formula, space group, system, theory, remark, result
HfO2, Pca21, "Zr on Hf's site next to interstitial O, charge +1, spin 1/2, about C1 symmetry, nucleus: O with 2 Hf at 2.06 to 2.10 Å and 1 Zr at 2.18 Å, 3.4 Å from the atom with the most spin", r²SCAN on HSE06 geometries, this charge is never the stable one; the electron may be partly the host's own; in a test radical the isotropic part was over 25% off the all-electron value, isotropic ¹⁷O hyperfine constant A_iso -5.85 MHz; anisotropic ¹⁷O hyperfine coupling constant b (A∥ = a + 2b) -5.04 MHz
A-lanthanum(III) oxide, -, "(Y_La + Zr_La) complex, charge 0, spin 1/2, about Cs symmetry, nucleus: O with 1 Zr at 2.12 Å, 1 Y at 2.25 Å and 2 La at 2.43 Å, 2.12 Å from the atom with the most spin", r²SCAN on HSE06 geometries, this charge is never the stable one; in a test radical the isotropic part was over 25% off the all-electron value, isotropic ¹⁷O hyperfine constant A_iso -6.08 MHz; anisotropic ¹⁷O hyperfine coupling constant b (A∥ = a + 2b) -4.72 MHz
zircon-type hafnium orthosilicate, -, "(Al_Si + B_Si) complex, charge -1, spin 1/2, about Cs symmetry, nucleus: O with 1 B at 1.62 Å and 2 Hf at 2.31 to 2.36 Å, with the most spin", r²SCAN on HSE06 geometries, in a test radical the isotropic part was over 25% off the all-electron value, isotropic ¹⁷O hyperfine constant A_iso -91.7 MHz; anisotropic ¹⁷O hyperfine coupling constant b (A∥ = a + 2b) -111 MHz
rock-salt magnesia, -, "(B_Mg + Sc_Mg) complex, charge -1, spin 1/2, about Cs symmetry, nucleus: O with 5 Mg at 1.98 to 2.06 Å, 3.23 Å from the atom with the most spin", PBEsol on HSE06 geometries, -, isotropic ¹⁷O hyperfine constant A_iso -16.6 MHz; anisotropic ¹⁷O hyperfine coupling constant b (A∥ = a + 2b) -2.09 MHz; ¹⁷O quadrupolar coupling constant CQ 1.47 MHz; atomic spin population (Voronoi partitioning) 0.021 electrons
ordered Hf0.5Zr0.5O2, No. 7, "(La_Hf + N_O) complex, polar orthorhombic phase, Hf and Zr in alternate (001) planes, charge +1, spin 1/2, on the O site with 2 Hf and 2 Zr at a mean 2.19 Å, about C1 symmetry, nucleus: O with 1 N at 1.36 Å, 1 Hf at 2.27 Å and 2 Zr at 2.35 to 2.38 Å, 1.36 Å from the atom with the most spin", r²SCAN on HSE06 geometries, this charge is never the stable one; in a test radical the isotropic part was over 25% off the all-electron value, isotropic ¹⁷O hyperfine constant A_iso -35.0 MHz; anisotropic ¹⁷O hyperfine coupling constant b (A∥ = a + 2b) -37.6 MHz
alpha-quartz silicon dioxide, No. 154, "(Mg_Si + S_O) complex, charge +1, spin 1/2, about C1 symmetry, nucleus: O with 1 S at 1.59 Å and 1 Si at 1.72 Å, 1.59 Å from the atom with the most spin", PBEsol on HSE06 geometries, this charge is never the stable one, isotropic ¹⁷O hyperfine constant A_iso -7.35 MHz; anisotropic ¹⁷O hyperfine coupling constant b (A∥ = a + 2b) -23.7 MHz; ¹⁷O quadrupolar coupling constant CQ -9.67 MHz; atomic spin population (Voronoi partitioning) 0.136 electrons
baddeleyite (zirconium oxide), -, "(Ga_Zr + F_i) complex, charge -1, spin 1/2, about C1 symmetry, nucleus: O with 1 O at 2.07 Å and 3 Zr at 2.09 to 2.17 Å, 2.07 Å from the atom with the most spin", DFT-HSE06, this charge is never the stable one, isotropic ¹⁷O hyperfine constant A_iso -53.9 MHz; anisotropic ¹⁷O hyperfine coupling constant b (A∥ = a + 2b) -59.1 MHz; ¹⁷O quadrupolar coupling constant CQ -3.85 MHz; asymmetry of the EFG tensor 0.32; atomic spin population (Voronoi partitioning) 0.350 electrons; integrated s spin density inside the atomic PAW sphere 0.009 electrons
rutile stannic oxide, No. 136, "Mn_Sn center, charge 0, spin 3/2, about D2h symmetry, nucleus: O with 3 Sn at 2.05 to 2.07 Å, 3.8 Å from the atom with the most spin, mean of 4 alike", DD-PBE0 on HSE06 geometries, -, isotropic ¹⁷O hyperfine constant A_iso -1.25 MHz; anisotropic ¹⁷O hyperfine coupling constant b (A∥ = a + 2b) -0.29 MHz; ¹⁷O quadrupolar coupling constant CQ 6.56 MHz; atomic spin population (Voronoi partitioning) 0.004 electrons
beta-gallia, No. 12, "Bi_Ga center, charge +1, spin 1/2, on the Ga site with 6 O at a mean 2.00 Å, about Cs symmetry, nucleus: O with 2 Ga at 1.84 Å and 1 Bi at 2.14 Å, 2.14 Å from the atom with the most spin", DFT-HSE06, -, isotropic ¹⁷O hyperfine constant A_iso -95.8 MHz; anisotropic ¹⁷O hyperfine coupling constant b (A∥ = a + 2b) -19.3 MHz; ¹⁷O quadrupolar coupling constant CQ 6.86 MHz; asymmetry of the EFG tensor 0.11; atomic spin population (Voronoi partitioning) 0.115 electrons; integrated s spin density inside the atomic PAW sphere 0.011 electrons
alpha-Al2O3, R-3c, "Cr on Al's site, charge -1, spin 2, about C1 symmetry, nucleus: O with 3 Al at 1.80 to 1.91 Å and 1 Cr at 2.02 Å, 2.02 Å from the atom with the most spin", DD-PBE0 on HSE06 geometries, -, isotropic ¹⁷O hyperfine constant A_iso -4.43 MHz; anisotropic ¹⁷O hyperfine coupling constant b (A∥ = a + 2b) -0.49 MHz; ¹⁷O quadrupolar coupling constant CQ 2.22 MHz; atomic spin population (Voronoi partitioning) 0.060 electrons
hexagonal germanium oxide, -, "(F_O + V_O) complex, charge 0, spin 1/2, about C1 symmetry, nucleus: O with 2 Ge at 1.74 to 1.78 Å, 4.13 Å from the atom with the most spin", r²SCAN on HSE06 geometries, this charge is never the stable one; in a test radical the isotropic part was over 25% off the all-electron value, isotropic ¹⁷O hyperfine constant A_iso -59.7 MHz; anisotropic ¹⁷O hyperfine coupling constant b (A∥ = a + 2b) -12.4 MHz
cubic yttrium(III) oxide, No. 206, "(Ge_Y + Ge_Y) complex, charge -1, spin 1/2, on the Y site with 6 O at a mean 2.28 Å and the Y site with 6 O at a mean 2.28 Å, about C1 symmetry, nucleus: O with 1 Ge at 1.78 Å and 2 Y at 2.22 to 2.50 Å, 1.78 Å from the atom with the most spin", DD-PBE0 on HSE06 geometries, this charge is never the stable one, isotropic ¹⁷O hyperfine constant A_iso -49.7 MHz; anisotropic ¹⁷O hyperfine coupling constant b (A∥ = a + 2b) -18.1 MHz; ¹⁷O quadrupolar coupling constant CQ -5.20 MHz; atomic spin population (Voronoi partitioning) 0.102 electrons
ZrSiO4, I41/amd, "P on Si's site next to interstitial H, charge -1, spin 1/2, about C1 symmetry, nucleus: O with 1 P at 1.58 Å and 2 Zr at 2.25 to 2.36 Å, 2.36 Å from the atom with the most spin", PBEsol on HSE06 geometries, this charge is never the stable one, isotropic ¹⁷O hyperfine constant A_iso 2.34 MHz; anisotropic ¹⁷O hyperfine coupling constant b (A∥ = a + 2b) -1.04 MHz; ¹⁷O quadrupolar coupling constant CQ -5.58 MHz; atomic spin population (Voronoi partitioning) 0.027 electrons
rutile (titania), -, "Ru_Ti center, charge +2, spin 1, about C2 symmetry, nucleus: O with 1 Ru at 1.84 Å and 2 Ti at 2.12 to 2.13 Å, 1.84 Å from the atom with the most spin, mean of 2 alike", PBEsol on HSE06 geometries, -, isotropic ¹⁷O hyperfine constant A_iso -0.44 MHz; anisotropic ¹⁷O hyperfine coupling constant b (A∥ = a + 2b) -9.08 MHz; ¹⁷O quadrupolar coupling constant CQ -2.30 MHz; atomic spin population (Voronoi partitioning) 0.096 electrons
wurtzite zinc(II) oxide, No. 186, "(Ag_Zn + N_O) complex, charge +3, spin 1/2, about Cs symmetry, nucleus: O with 1 N at 1.23 Å, 1.23 Å from the atom with the most spin", PBEsol on HSE06 geometries, -, isotropic ¹⁷O hyperfine constant A_iso -9.36 MHz; anisotropic ¹⁷O hyperfine coupling constant b (A∥ = a + 2b) -44.8 MHz; ¹⁷O quadrupolar coupling constant CQ -6.09 MHz; atomic spin population (Voronoi partitioning) 0.292 electrons